{"compound": "NbWSi4", "space_group": "P21/m, No. 11", "system": "(010) slab, 6.9 Å slab", "method": "DFT (PBE)", "WF [eV]": 4.3}
{"compound": "Ta2PdS6", "space_group": "C2/m, No. 12", "system": "2D sheet, 2L", "method": "PBE+D3(BJ)", "WF [eV]": 5.5}
{"compound": "L10 MnGa", "system": "(110) slab, 15.1 Å slab", "method": "DFT (PBEsol)", "WF [eV]": 4.6}
{"compound": "orthorhombic PtSi", "system": "(001) slab, 11.9 Å slab", "expt.": "PtSi (Pnma): work function = 5.4 eV (approximate mid-value of reported values)", "method": "DFT (PBE)", "WF [eV]": 4.6}